Simulation summary

* RuLa₃N₄F in I4/mcm, no. 140: r2SCAN+rVV10 magnetic moment 0.00 μB per atom
* half-Heusler InLiGe: r2SCAN magnetic moment 0.00 μB per atom
* Zn₃Hg₃Se₂S₄ in P4̄m2, no. 115: r2SCAN+rVV10 magnetic moment 0.00 μB per atom
* V₃ScO₉ in C2/c, no. 15: r2SCAN+rVV10 magnetic moment 0.00 μB per atom